DFT results

* InPd (space group C2/m): DFT (r2SCAN) density of states at the Fermi energy 0.34 per eV per atom
* Pt4FeCa2Ge3 (space group P-4m2): DFT (r2SCAN) density of states at the Fermi energy 0.58 per eV per atom